Computed values

Task: estimate the rev-vdW-DF2//r2SCAN+rVV10 result for the reaction O-H* + SiH3Cl → O-SiH3* + HCl (first ligand exchange) on α-cristobalite SiO2(101) with a single-silanol surface concentration of 4.9 × 10¹⁴ cm⁻² (calculated in a cell of 1.63 square nanometers) (remark: r2SCAN+rVV10 missed its lab check on barriers).
Answer: activation energy Ea measured from the adsorbed state 0.79 eV, relative energy of the TS (separated reactants = 0) 0.43 eV, reverse barrier from the adsorbed products 0.73 eV and overall barrier height including desorption, max(Ej − Ei) over all states i and later states j 0.79 eV

Q: What does r2SCAN+rVV10 give for the etch step (*Ge)3GeF + H2O(g) + H2O(g) → (*Ge)3Ge(OH) + HF(g) + H2O(g) (H2O replacing F, with a second H2O as the proton's relay) on Ge(111) with one F on each top Ge atom (simulation cell with a 1.25 nm² cross-section parallel to the surface) (remark: this method missed its lab check on barriers)?
A: The Ea from the adsorbed state is 0.19 eV, the transition-state energy vs. reactants at infinite separation is -1.10 eV, the reverse barrier from the adsorbed products is 0.08 eV and the highest overall barrier between any state and a later state, with the desorption step counted is 1.43 eV.